crystal	symmetry	case	theory	calculated band gap [eV]	measured
MgO	No. 136	uniaxially strained by +2% along [001]	PBE0@PBE	5.74	unstrained MgO (rock-salt, Fm-3m): band gap = 8.0 eV (approximate value)